- Ga-on-Al substitution close to the Al2O3/GaN(0001) heterointerface, Al2O3/GaN interface #2 (N-polar, (000-1)), 4.9 Å on the amorphous Al2O3 side, bonded to 5 O: HSE06 (remark: one site in one model; one charge is only metastable; includes a wider rearrangement of the stack; not converged with the cell's size; this method missed its lab check) E(0/-2) − E_V, with E_V of GaN 4.30 eV, energy from the 0/-2 defect transition level up to the GaN CBM -1.09 eV, thermodynamic transition level ε(0/-2) relative to the valence band maximum of amorphous Al2O3 5.23 eV, (0/-2) charge transition level below the CBM of amorphous Al2O3 0.20 eV, E(-1/-2) − E_V, with E_V of GaN 3.36 eV, energy from the -1/-2 defect transition level up to the GaN CBM -0.15 eV
- an N vacancy near the interface of Si3N4 on GaN(1-100), 2.5 Å into the amorphous Si3N4 from interface 2, at a site bonded to 3 Si: HSE06 (remark: one site in one model; one charge is only metastable; this method missed its lab check) E(0/-1) − E_V, with E_V of GaN 3.77 eV, energy from the 0/-1 defect transition level up to the GaN CBM -0.55 eV, thermodynamic transition level ε(0/-1) relative to the valence band maximum of amorphous Si3N4 2.80 eV, (0/-1) charge transition level below the CBM of amorphous Si3N4 1.65 eV